Computed values

formula  space group  case  theory  remark  result
Sr2NiTeO6  Immm  spins up-up-down  GGA-PBEsol  -  mean nearest-neighbour distance 2.111 Å
YCo$_{5}$  P6/mmm, #191  uniaxially strained by +1% along [11$\bar{2}$0]  GGA-PBEsol  -  average transverse strain -0.310 %
CsCl-type cobalt monosilicide  -  +1.6% strain along [001], no Poisson relaxation  GGA-PBEsol  -  total magnetic moment per atom 0.25 μB/atom
C$_{11}$H$_{12}$FIN$_{4}$O$_{3}$  P1, #1  -  vdW-DF3-opt1  -  computed energy gap 2.85 eV
VIrSi  P$\bar{6}$2m, #189  -  MACE-MPA-0 (machine-learned potential)  -  formation energy from the elements -0.64 eV/atom
Ba$_{2}$SnAs$_{2}$  Immm, #71  -  HSE  doubtful: it includes the strain energy of another functional's geometry  formation energy from the elements -0.94 eV/atom
MoCo$_{4}$Pt  F$\bar{4}$3m, #216  (001) plane strained biaxially by +3%  GGA-PBEsol  -  electronic DOS in a window of about ±0.2 eV centered on the Fermi energy 1.678 states/eV per atom; spin polarization near E$_{F}$ -55.95 %; maximum local spin moment 1.043 μ_B; orbital moment of the most magnetic element 0.049 μ_B; strain energy per atom 25.76 meV atom⁻¹; average of the two in-plane principal stresses (tension taken as positive) 10.89 GPa
Pb$_{3}$Zn$_{2}$Te$_{5}$  R$\bar{3}$m, #166  -  DFT-LDA  doubtful: it includes the strain energy of another functional's geometry  formation energy from the elements -0.23 eV/atom